The (100) surface of Cd2Mn3O8 in C2/m was studied in r²SCAN+U, where its VBM depth below vacuum equals 5.12 eV.
Within DFT-r2SCAN, a mullite-type Bi2Ga4O9(010) slab is found to have a VBM depth below vacuum of 5.93 eV.
Within DFT-r2SCAN, the (100) surface of MgCdSn2P4 in I-4 is found to have a VBM depth below vacuum of 5.16 eV.
Within DFT-r2SCAN, a Cl1 In5 S5(101) slab in No. 11 is found to have a VBM depth below vacuum of 5.65 eV.
Within DFT-r2SCAN, the (112) surface of Ba3InSe4Cl in I4/mcm is found to have a VBM depth below vacuum of 5.51 eV.
a Ge1 O4 Si1(01-12) slab in No. 152 was studied in DFT-r2SCAN, where its VBM depth below vacuum equals 8.32 eV.
a stannite Cu2HgGeTe4(001) slab was studied in r²SCAN+rVV10, where its VBM depth below vacuum equals 4.78 eV.
Within DFT-r2SCAN, a Ga1 Nd1 O4 Sr1(110) slab in No. 107 (remark: 4f levels left out) is found to have a VBM depth below vacuum of 6.02 eV.
Within DFT-r2SCAN, a Cu1 Ge1 P1 S1(010) slab in No. 29 is found to have a VBM depth below vacuum of 5.02 eV.
The (100) surface of NaLiSi2O5·2H2O in C2/c was studied in DFT-r2SCAN, where its VBM depth below vacuum equals 5.91 eV.
Within r²SCAN+rVV10, a Cd1 Cu2 Se4 Si1(001) slab in No. 121 is found to have a VBM depth below vacuum of 4.99 eV.
Within r²SCAN+rVV10, a Cd5 S1 Te4(11-20) slab in No. 160 is found to have a VBM depth below vacuum of 5.61 eV.
The (10-10) surface of hexagonal InGaO3 in P63/mmc was studied in r²SCAN+rVV10, where its VBM depth below vacuum equals 6.21 eV.
Within r²SCAN+rVV10, the (110) facet of sinoite (Si2ON2) is found to have a VBM depth below vacuum of 6.93 eV.
a Ni1 O2 Rb2(110) slab in No. 139 was studied in r²SCAN+U, where its VBM depth below vacuum equals 4.41 eV.
a La1 O9 V3(001) slab in No. 11 was studied in DFT-r2SCAN, where its VBM depth below vacuum equals 7.79 eV.
Within DFT-r2SCAN, the (100) surface of BaTi2O5 in Pnma is found to have a VBM depth below vacuum of 4.95 eV.
a Cs2AgInCl6 double perovskite(111) slab was studied in DFT-r2SCAN, where its VBM depth below vacuum equals 6.15 eV.
Within r²SCAN+rVV10, the (001) surface of LiOH in P4/nmm is found to have a VBM depth below vacuum of 5.22 eV.
a perovskite GdInO3(121) slab was studied in DFT-r2SCAN, where its VBM depth below vacuum equals 6.21 eV.
Within DFT-r2SCAN, a F1 O3 Ti1 Y1(100) slab in No. 12 is found to have a VBM depth below vacuum of 7.76 eV.
The (10-10) surface of LaSeF in P63/mmc was studied in DFT-r2SCAN, where its VBM depth below vacuum equals 5.24 eV.
Within r²SCAN+U, the (001) surface of LiNiVO4 in Imma is found to have a VBM depth below vacuum of 7.23 eV.
The (010) surface of Sn2Nb2O7 in C2/m was studied in DFT-r2SCAN, where its VBM depth below vacuum equals 5.42 eV.